First-principles data

According to r2SCAN meta-GGA, Pt₂PdIn (space group P4/mmm) has a mean Bader basin volume (Pt) of 17.9 Å³, a mean Bader basin volume (Pd) of 15.3 Å³ and a mean Bader basin volume (In) of 13.3 Å³. At the r2SCAN meta-GGA level, Ca₂NiCu₃Ga₄ (space group P-4m2) shows a mean Bader basin volume (Ca) of 13.7 Å³, a mean Bader basin volume (Ni) of 16.7 Å³, a mean Bader basin volume (Cu) of 17.7 Å³ and a mean Bader basin volume (Ga) of 18.6 Å³.